Simulation summary

- tetragonal Ir1 Mn1 O6 Sr2 [I4/m, #87], 193Ir Mössbauer resonance: r²SCAN isomer shift at Ir nuclei with respect to a metallic Ir absorber -0.19 mm/s
- orthorhombic Ir1 Sn2 Y1 [Cmcm, #63], 193Ir Mössbauer resonance: r²SCAN isomer shift at Ir nuclei with respect to a metallic Ir absorber -0.38 mm/s
- tetragonal Eu1 Ir1 Si3 [I4mm, #107], 193Ir Mössbauer resonance: r²SCAN isomer shift at Ir nuclei with respect to a metallic Ir absorber 0.84 mm/s
- hexagonal Ir1 Re1 [P-6m2, #187], 193Ir Mössbauer resonance: r²SCAN isomer shift at Ir nuclei with respect to a metallic Ir absorber 0.39 mm/s
- cubic In1 Ir1 Tb4 [F-43m, #216], 193Ir Mössbauer resonance: r²SCAN isomer shift at Ir nuclei with respect to a metallic Ir absorber 2.63 mm/s
- orthorhombic Ir1 Nb1 Ni1 Rh1 [Pmmm, #47], 193Ir Mössbauer resonance: r²SCAN isomer shift at Ir nuclei with respect to a metallic Ir absorber 1.02 mm/s
- tetragonal Ir1 Pt1 Zn5 [P4/mmm, #123], 193Ir Mössbauer resonance: r²SCAN isomer shift at Ir nuclei with respect to a metallic Ir absorber 0.38 mm/s
- tetragonal Ca2 Cu1 Ir1 N1 [P4/mmm, #123], 193Ir Mössbauer resonance: r²SCAN isomer shift at Ir nuclei with respect to a metallic Ir absorber 1.48 mm/s